We ran r2SCAN on r2SCAN+rVV10 geometries on a C atom (in C9H17N2Zr; bonded to 3 H and N; one of 4 alike) of reacted ZrCp(NMe2)3 (split into C9H17FN2Zr (with F from the slab, on F) and C2H6N (on Si)) on F–Si(100)(2×1) with one Si–F bond per dimer atom (coverage 0.85 per nm²) (remark: other products may be lower) and found that its initial-state Bader charge of C (no core hole) is 0.47 e, its net Bader charge of the core-ionized carbon atom, core-hole charge included is -0.71 e, its increase in the adsorbate's Bader electron population with the core hole (an overestimate of the charge transfer) is 0.11 and its highest minus lowest initial-state C 1s core-level shift (CLS) among like atoms is 0.32 eV.
We ran rev-vdW-DF2 on the reaction SiH3Cl* → SiH3* + Cl* on Si-terminated MnP-type RhSi(011) (axes b < a < c) precovered with 10.1 F per nm² (1.58 nm² cell) (remark: this method missed its lab check on clean surfaces' barriers; the layer has a lower arrangement that the search missed; the barrier may be too high, as the path starts above the reactants' lowest state; the surface itself rearranges; counts from the reactant's rearranged layer; the top may be too high, as its layer is in a higher form than the reactant's; may include a further rebuilding of the surface; a lower path, on which other bonds change too, may exist; DFT didn't follow the whole path; it binds differently on the clean surface; the clean surface's value is doubtful) and found that its ΔETS relative to the clean surface (gas-phase reference for both) is 3.47 eV.